Calculated properties

Task: estimate the ωB97M-V//r²SCAN+rVV10 result for the reaction Hf* + F* + HCOOH(g) → Hf(HCOO)* + HF(g) at a top Hf atom (originally bonded to already come out onto the surface, 6.3 Å from its site, and has 6 F) on fluorinated (-111) surface of monoclinic HfO2 with 18.3 F atoms per nm² (rebuilt surface geometry, in-plane cell area 1.31 nm²) (remark: not checked against measurements; the surface has many rebuilt forms, and lower ones may exist; the surface is metastable, as it has a lower form).
Answer: reaction energy of the ligand's uptake -0.11 eV

Q: What does ωB97M-V//r²SCAN+rVV10 give for the reaction Al* + CO(g) → Al(CO)* at a top Al atom (originally bonded to 3 F and 3 O) on fluorinated α-Al2O3(0001) with 10.2 F/nm² (rebuilt surface geometry, in-plane cell area 1.37 nm²) (remark: not checked against measurements; the starting site has a lower form; the surface has many rebuilt forms, and lower ones may exist)?
A: The reaction energy of the ligand's uptake is -0.78 eV.